Computed values

the wet chemical oxidation of the In-As bond in InAs (cluster model InCl2(H2O)-AsH2) by aqueous Br2 (3 further explicit waters, etchant at 1 mol/L, one-step oxidation) was studied in ωB97M-V/SMD//B3LYP-D4 (remark: this method missed its lab check; includes the metal's uptake of water; the metal may hold too few waters), where its G(reactant complex) − G(separated reactants) at 25 °C equals 15.7 kJ/mol and its relative free energy of the product complex (PC) at 25 °C, with the sum of the isolated reactants set to zero equals -187.8 kJ/mol.
aqueous-phase Si–O bond scission by H3PO4 + H3O⁺ in the SiO2 model cluster Si(OH)3-OSi(OH)3 (3 further explicit waters, etchant at 1 mol/L, its parts already together, associative path) was studied in PBE0-D3(BJ)/SMD//B3LYP-D4 (remark: this method missed its lab check), where its G(reactant complex) − G(separated reactants) at 25 °C equals 4.7 kJ/mol, its ΔG at 25 °C from the separated reactants to the first transition state (Si–O bond formation with hydrogen transfer) equals 53.0 kJ/mol, its free energy of the adduct intermediate relative to the isolated reactants at 25 °C equals 26.8 kJ/mol, its relative Gibbs energy of TS2 at 25 °C (Si-O cleavage and 2 H transfers, separated reactants set to zero) equals 55.6 kJ/mol and its relative free energy of the product complex (PC) at 25 °C, with the sum of the isolated reactants set to zero equals 16.1 kJ/mol.
Within PBE0-D3(BJ)/SMD//B3LYP-D4, the aqueous oxidation of the Si-Si bond of SiH2(OH)-SiH2PH2 (a cluster model of phosphorus-doped silicon) by peracetic acid (3 further explicit waters, etchant at 1 mol/L, multistep oxidation) (remark: this method missed its lab check) is found to have a G(reactant complex) − G(separated reactants) at 25 °C of 13.7 kJ/mol, a free energy of the adduct intermediate relative to the isolated reactants at 25 °C of 70.7 kJ/mol, a G_rel of TS2 (Si–O formation, Si–Si and O–O scission, 25 °C, zero at isolated reactants) of 73.8 kJ/mol and a relative free energy of the product complex (PC) at 25 °C, with the sum of the isolated reactants set to zero of -500.3 kJ/mol.
Within PBE0-D3(BJ)/SMD//B3LYP-D4, the Ga–O bond-breaking step in the wet etching of Ga2O3 (modeled by the Ga(OH)2(H2O)-OGa(OH)2(H2O) cluster) by CH3COOH(aq) (3 further explicit waters, etchant at 1 mol/L, a path on which the metal first binds the new group) (remark: this method missed its lab check; includes the metal's uptake of water; the metal may hold too few waters; forms with a further bridge, which can be much lower, were left out) is found to have a G(reactant complex) − G(separated reactants) at 25 °C of -2.8 kJ/mol, a ΔG at 25 °C from the separated reactants to the first transition state (Ga–O bond formation with hydrogen transfer) of 1.6 kJ/mol, a ΔG of the intermediate vs. separated reactants (bond intact, new ligand other than H2O on the metal, 25 °C) of -24.0 kJ/mol, a Gibbs energy of the Ga–O cleavage transition state (TS2) at 25 °C measured from the reactants at infinite separation of 15.7 kJ/mol and a relative free energy of the product complex (PC) at 25 °C, with the sum of the isolated reactants set to zero of -5.1 kJ/mol.
Within r2SCAN-D4/SMD//B3LYP-D4, the aqueous cleavage of the Si-O bond of Si(CH3)2(OH)-OSi(OH)3 (a cluster model of a low-k organosilicate) by H3PO4 (3 further explicit waters, etchant at 1 mol/L, direct path with no adduct) (remark: this method missed its lab check; a structure keeps a stray imaginary mode) is found to have a G(reactant complex) − G(separated reactants) at 25 °C of -5.1 kJ/mol.
the oxidation of the Ge–Si bond in the SiGe cluster model Ge(SiH3)(OH)2-SiH3 by ClO⁻ in water (3 further explicit waters, etchant at 1 mol/L, multistep oxidation) was studied in ωB97M-V/SMD//B3LYP-D4 (remark: this method missed its lab check), where its G(reactant complex) − G(separated reactants) at 25 °C equals 19.9 kJ/mol, its first transition-state free energy referenced to the reactants at infinite separation (silicon–oxygen bond formation, 25 °C) equals 36.1 kJ/mol, its Gibbs energy of the uncleaved intermediate referenced to infinitely separated reactants at 25 °C equals 33.4 kJ/mol, its Gibbs energy of the second transition state relative to the separated reactants (Ge-O forms, Ge-Si breaks and O-Cl breaks, 25 °C) equals 41.7 kJ/mol and its relative free energy of the product complex (PC) at 25 °C, with the sum of the isolated reactants set to zero equals -420.9 kJ/mol.
aqueous-phase B–N bond scission by HF + H3O⁺ in the SiBN model cluster B(OH)2-NHSiH3 (3 further explicit waters, etchant at 1 mol/L, its parts already together, associative path) was studied in ωB97M-V/C-PCM//B3LYP-D4 (remark: this method missed its lab check), where its G(reactant complex) − G(separated reactants) at 25 °C equals 21.9 kJ/mol, its ΔG at 25 °C from the separated reactants to the first transition state (B–F bond formation with hydrogen transfer) equals 34.7 kJ/mol, its free energy of the adduct intermediate relative to the isolated reactants at 25 °C equals -20.0 kJ/mol, its Gibbs energy of the B–N cleavage transition state (TS2) at 25 °C measured from the reactants at infinite separation equals 14.0 kJ/mol and its relative free energy of the product complex (PC) at 25 °C, with the sum of the isolated reactants set to zero equals -47.5 kJ/mol.
Within r2SCAN-D4/SMD//B3LYP-D4, Si–O scission by OH⁻(aq) at the SiF2-O linkage of the ring cluster SiF2O(SiH2O)2 representing strained SiO2 (3 further explicit waters, etchant at 1 mol/L, associative path) (remark: this method missed its lab check) is found to have a G(reactant complex) − G(separated reactants) at 25 °C of 25.0 kJ/mol, a ΔG at 25 °C from the separated reactants to the first transition state (Si–O bond formation with hydrogen transfer) of 21.8 kJ/mol, a free energy of the adduct intermediate relative to the isolated reactants at 25 °C of -52.7 kJ/mol, a Gibbs energy of the Si–O cleavage transition state (TS2) at 25 °C measured from the reactants at infinite separation of -24.1 kJ/mol and a relative free energy of the product complex (PC) at 25 °C, with the sum of the isolated reactants set to zero of -72.5 kJ/mol.
Within ωB97M-V/SMD//B3LYP-D4, the aqueous cleavage of the Si-O bond of Si(OH)2(O⁻)-OSiH3 (a cluster model of SiO2 in an alkali) by water (helped by H3PO4) (3 further explicit waters, etchant at 1 mol/L, associative path) (remark: this method missed its lab check) is found to have a G(reactant complex) − G(separated reactants) at 25 °C of -54.3 kJ/mol, a first transition-state free energy referenced to the reactants at infinite separation (silicon–oxygen bond formation, 25 °C) of -9.7 kJ/mol, a ΔG(INT1, adduct) at 25 °C relative to separated reactants of -14.8 kJ/mol, a free energy of intermediate 2 (an adduct) with respect to the isolated reactants at 25 °C of -5.3 kJ/mol, a G_rel of the 3rd intermediate (adduct, T = 25 °C, zero at isolated reactants) of 0.8 kJ/mol and a fourth transition-state free energy with respect to infinitely separated reactants (silicon–oxygen bond cleavage, 25 °C) of 2.3 kJ/mol.
Within LC-ωPBE-D3(BJ)/SMD//B3LYP-D4, aqueous Ge-H bond breaking on germanium (Ge(GeH3)F2-H cluster) with HF as the etching species (3 further explicit waters, etchant at 1 mol/L, associative path) (remark: this method missed its lab check) is found to have a G(reactant complex) − G(separated reactants) at 25 °C of 30.3 kJ/mol, a ΔG at 25 °C from the separated reactants to the first transition state (Ge–F bond formation with hydrogen transfer) of 29.0 kJ/mol, a free energy of the adduct intermediate relative to the isolated reactants at 25 °C of 28.0 kJ/mol, a relative Gibbs energy of TS2 (Ge-H cleavage and H transfer, 25 °C, separated reactants = 0) of 124.4 kJ/mol and a relative free energy of the product complex (PC) at 25 °C, with the sum of the isolated reactants set to zero of 1.5 kJ/mol.
Within ωB97M-V/SMD//B3LYP-D4, the Si–Ge bond-breaking reaction of the SiGe model cluster SiH2(GeH3)-GeH3 with HO2⁻ (O–O bond retained) in water (3 further explicit waters, etchant at 1 mol/L, associative path) (remark: this method missed its lab check) is found to have a G(reactant complex) − G(separated reactants) at 25 °C of 19.8 kJ/mol, a first transition-state free energy referenced to the reactants at infinite separation (silicon–oxygen bond formation, 25 °C) of 30.1 kJ/mol, a ΔG(INT1, adduct) at 25 °C relative to separated reactants of 16.7 kJ/mol, a ΔG of the second intermediate vs. separated reactants (bond broken, new group bound to the center, 25 °C) of 28.4 kJ/mol, a Gibbs free energy change at 25 °C from the isolated reactants to the third transition state (transfer of hydrogen) of 36.7 kJ/mol and a relative free energy of the product complex (PC) at 25 °C, with the sum of the isolated reactants set to zero of -52.8 kJ/mol.
Within PBE0-D3(BJ)/SMD//B3LYP-D4, the aqueous cleavage of the Ge-Si bond of Ge(SiH3)(OH)2-SiH3 (a cluster model of SiGe) by HF2⁻ with NH4⁺ (3 further explicit waters, etchant at 1 mol/L, its parts already together, associative path) (remark: this method missed its lab check) is found to have a G(reactant complex) − G(separated reactants) at 25 °C of 10.0 kJ/mol, a first transition-state free energy referenced to the reactants at infinite separation (germanium–fluorine bond formation, 25 °C) of 46.8 kJ/mol, a ΔG(INT1, adduct) at 25 °C relative to separated reactants of 32.8 kJ/mol, a Gibbs energy of the Ge–Si cleavage transition state (TS2) at 25 °C measured from the reactants at infinite separation of 130.0 kJ/mol, a ΔG of the second intermediate vs. separated reactants (bond broken, new group bound to the center, 25 °C) of 128.6 kJ/mol and a Gibbs free energy change at 25 °C from the isolated reactants to the third transition state (transfer of hydrogen) of 127.3 kJ/mol.
the aqueous cleavage of the Si-N bond of Si(NH2)2F-NHSiH3 (a cluster model of silicon nitride) by H2PO4⁻ (3 further explicit waters, etchant at 1 mol/L, associative path) was studied in LC-ωPBE-D3(BJ)/SMD//B3LYP-D4 (remark: this method missed its lab check), where its G(reactant complex) − G(separated reactants) at 25 °C equals 11.5 kJ/mol, its ΔG at 25 °C from the separated reactants to the first transition state (Si–O bond formation with hydrogen transfer) equals 22.4 kJ/mol, its ΔG(INT1, adduct) at 25 °C relative to separated reactants equals -34.9 kJ/mol, its free energy of the hydrogen-transfer transition state TS2 with respect to the isolated reactants at 25 °C equals -7.8 kJ/mol and its free energy of intermediate 2 (an adduct) with respect to the isolated reactants at 25 °C equals -19.8 kJ/mol.
H2F3⁻-mediated Si–O bond scission in the SiO2 model cluster Si(OSiH3)3-OH in water (3 further explicit waters, etchant at 1 mol/L, associative path) was studied in r2SCAN-D4/SMD//B3LYP-D4 (remark: this method missed its lab check), where its G(reactant complex) − G(separated reactants) at 25 °C equals 16.2 kJ/mol, its ΔG at 25 °C from the separated reactants to the first transition state (Si–F bond formation with hydrogen transfer) equals 47.7 kJ/mol, its free energy of the adduct intermediate relative to the isolated reactants at 25 °C equals 20.3 kJ/mol, its Gibbs energy of the Si–O cleavage transition state (TS2) at 25 °C measured from the reactants at infinite separation equals 34.0 kJ/mol and its relative free energy of the product complex (PC) at 25 °C, with the sum of the isolated reactants set to zero equals -4.6 kJ/mol.
neutral hydrolysis of the Ge-F bond of [GeF4-F]⁻ in water (3 further explicit waters, in pure water, associative path) was studied in ωB97M-V/SMD//B3LYP-D4 (remark: this method missed its lab check), where its G(reactant complex) − G(separated reactants) at 25 °C equals 21.6 kJ/mol, its first transition-state free energy referenced to the reactants at infinite separation (germanium–oxygen bond formation, 25 °C) equals 29.0 kJ/mol, its ΔG(INT1, adduct) at 25 °C relative to separated reactants equals -28.3 kJ/mol, its free energy of intermediate 2 (an adduct) with respect to the isolated reactants at 25 °C equals -8.7 kJ/mol, its G_rel of the 3rd TS (Ge–F bond scission with H transfer, T = 25 °C, zero at isolated reactants) equals 33.3 kJ/mol and its relative free energy of the product complex (PC) at 25 °C, with the sum of the isolated reactants set to zero equals -2.8 kJ/mol.
Within LC-ωPBE-D3(BJ)/SMD//B3LYP-D4, the cleavage of the Si–H bond in the SiH(GeH3)2–H cluster model of SiGe by OH⁻ in aqueous solution (3 further explicit waters, etchant at 1 mol/L, associative path) (remark: this method missed its lab check) is found to have a G(reactant complex) − G(separated reactants) at 25 °C of 32.2 kJ/mol, a first transition-state free energy referenced to the reactants at infinite separation (silicon–oxygen bond formation, 25 °C) of 60.6 kJ/mol, a ΔG(INT1, adduct) at 25 °C relative to separated reactants of 39.4 kJ/mol, a Gibbs energy of the Si–H cleavage transition state (TS2) at 25 °C measured from the reactants at infinite separation of 78.9 kJ/mol, a ΔG of the second intermediate vs. separated reactants (bond broken, new group bound to the center, 25 °C) of 66.8 kJ/mol and a relative free energy of the product complex (PC) at 25 °C, with the sum of the isolated reactants set to zero of -52.2 kJ/mol.
Within ωB97M-V/C-PCM//B3LYP-D4, the aqueous cleavage of the B-N bond of B(OH)2-NHBH2 (a cluster model of boron nitride) by HF2⁻ (3 further explicit waters, etchant at 1 mol/L, associative path) (remark: this method missed its lab check) is found to have a G(reactant complex) − G(separated reactants) at 25 °C of 16.6 kJ/mol, a first transition-state free energy referenced to the reactants at infinite separation (boron–fluorine bond formation, 25 °C) of 46.8 kJ/mol, a ΔG(INT1, adduct) at 25 °C relative to separated reactants of 23.9 kJ/mol, a free energy of the hydrogen-transfer transition state TS2 with respect to the isolated reactants at 25 °C of 67.9 kJ/mol, a free energy of intermediate 2 (an adduct) with respect to the isolated reactants at 25 °C of 65.7 kJ/mol and a relative free energy of the product complex (PC) at 25 °C, with the sum of the isolated reactants set to zero of -31.1 kJ/mol.
Within r2SCAN-D4/SMD//B3LYP-D4, the aqueous cleavage of the B-O bond of [B(OH)2F-OSiH3]⁻ (a cluster model of borosilicate glass) by H3PO4 (3 further explicit waters, etchant at 1 mol/L, dissociative path) (remark: this method missed its lab check) is found to have a G(reactant complex) − G(separated reactants) at 25 °C of -11.6 kJ/mol, a Gibbs energy of the first transition state relative to the separated reactants (B-O breaks and H transfer, 25 °C) of 22.7 kJ/mol, a free energy of the bond-cleaved intermediate (no replacement group bound) with respect to the isolated reactants at 25 °C of -9.2 kJ/mol, a Gibbs energy at 25 °C of the second transition state, where the boron–oxygen bond forms, referenced to infinitely separated reactants of 15.6 kJ/mol and a relative free energy of the product complex (PC) at 25 °C, with the sum of the isolated reactants set to zero of -10.0 kJ/mol.
OH⁻-mediated Ga–Sb bond scission in the GaSb model cluster Ga(OH)2(H2O)-SbH2 in water (3 further explicit waters, etchant at 1 mol/L, hydrolysis) was studied in LC-ωPBE-D3(BJ)/SMD//B3LYP-D4 (remark: this method missed its lab check; includes the metal's uptake of water; the metal may hold too few waters), where its G(reactant complex) − G(separated reactants) at 25 °C equals -43.8 kJ/mol, its G_rel of the first TS (Ga-O forming, Ga-Sb breaking) at 25 °C, referenced to the free reactants equals 34.9 kJ/mol, its Gibbs energy of the intermediate relative to the separated reactants (with the bond broken and no new group other than water on the metal, 25 °C) equals 17.8 kJ/mol, its free energy of the hydrogen-transfer transition state TS2 with respect to the isolated reactants at 25 °C equals 28.9 kJ/mol and its relative free energy of the product complex (PC) at 25 °C, with the sum of the isolated reactants set to zero equals -44.0 kJ/mol.
the aqueous cleavage of the Si-O bond of Si(CH2NH2)(OH)2-OSiH3 (a cluster model of a low-k film or a silane's monolayer) by acid hydrolysis with H3O⁺ (3 further explicit waters, etchant at 1 mol/L, associative path) was studied in r2SCAN-D4/SMD//B3LYP-D4 (remark: this method missed its lab check), where its G(reactant complex) − G(separated reactants) at 25 °C equals -61.3 kJ/mol, its free energy of the adduct intermediate relative to the isolated reactants at 25 °C equals 2.5 kJ/mol and its relative free energy of the product complex (PC) at 25 °C, with the sum of the isolated reactants set to zero equals -49.0 kJ/mol.
Within r2SCAN-D4/SMD//B3LYP-D4, Si–O bond cleavage in Si(OH)2F-OSiH3 (SiO2 cluster model) by HF with H3PO4 in aqueous solution (3 further explicit waters, etchant at 1 mol/L, its parts already together, associative path) (remark: this method missed its lab check) is found to have a G(reactant complex) − G(separated reactants) at 25 °C of 11.8 kJ/mol, a first transition-state free energy referenced to the reactants at infinite separation (silicon–fluorine bond formation, 25 °C) of 36.2 kJ/mol, a ΔG(INT1, adduct) at 25 °C relative to separated reactants of 14.0 kJ/mol, a free energy of the hydrogen-transfer transition state TS2 with respect to the isolated reactants at 25 °C of 26.9 kJ/mol, a free energy of intermediate 2 (an adduct) with respect to the isolated reactants at 25 °C of 22.4 kJ/mol and a relative free energy of the product complex (PC) at 25 °C, with the sum of the isolated reactants set to zero of 16.9 kJ/mol.
the cleavage of the Hf-N bond by aqueous F⁻ in the Hf(OH)3-NHHf(OH)3 cluster model of an oxidized Hf nitride surface (3 further explicit waters, etchant at 1 mol/L, a path on which the metal first binds the new group) was studied in r2SCAN-D4/SMD//B3LYP-D4 (remark: this method missed its lab check; includes the metal's uptake of water; the metal may hold too few waters; forms with a further bridge, which can be much lower, were left out), where its G(reactant complex) − G(separated reactants) at 25 °C equals -133.1 kJ/mol, its ΔG at 25 °C from the separated reactants to the first transition state (Hf–F bond formation with hydrogen transfer) equals -124.7 kJ/mol, its ΔG of the intermediate vs. separated reactants (bond intact, new ligand other than H2O on the metal, 25 °C) equals -189.2 kJ/mol, its Gibbs energy of the Hf–N cleavage transition state (TS2) at 25 °C measured from the reactants at infinite separation equals -110.8 kJ/mol and its relative free energy of the product complex (PC) at 25 °C, with the sum of the isolated reactants set to zero equals -220.6 kJ/mol.
the breaking of the Si–H bond in Si(OH)F2-H by aqueous HF2⁻ (3 further explicit waters, etchant at 1 mol/L, associative path) was studied in r2SCAN-D4/SMD//B3LYP-D4 (remark: this method missed its lab check), where its G(reactant complex) − G(separated reactants) at 25 °C equals 7.2 kJ/mol, its ΔG(INT1, adduct) at 25 °C relative to separated reactants equals -13.5 kJ/mol, its Gibbs free energy ΔG at 25 °C of the second transition state, in which the Si–F bond forms and hydrogen is transferred, referenced to infinitely separated reactants equals 20.4 kJ/mol, its free energy of intermediate 2 (an adduct) with respect to the isolated reactants at 25 °C equals 16.2 kJ/mol, its Gibbs energy of the third transition state relative to the separated reactants (Si-H breaks and H transfer, 25 °C) equals 17.0 kJ/mol and its relative free energy of the product complex (PC) at 25 °C, with the sum of the isolated reactants set to zero equals -115.8 kJ/mol.
the aqueous cleavage of the Si-Si bond of SiH2(OH)-SiH2PH2 (a cluster model of phosphorus-doped silicon) by water (3 further explicit waters, in pure water, direct path with no adduct) was studied in ωB97M-V/SMD//B3LYP-D4 (remark: this method missed its lab check), where its G(reactant complex) − G(separated reactants) at 25 °C equals 18.3 kJ/mol, its G_rel of TS1 (Si-O formation, Si-Si scission, H transfer, T = 25 °C, isolated reactants as zero) equals 101.2 kJ/mol, its ΔG(INT) relative to isolated reactants (bond cleaved, new group on central atom, T = 25 °C) equals 80.3 kJ/mol, its free energy of the hydrogen-transfer transition state TS2 with respect to the isolated reactants at 25 °C equals 83.6 kJ/mol and its relative free energy of the product complex (PC) at 25 °C, with the sum of the isolated reactants set to zero equals -89.6 kJ/mol.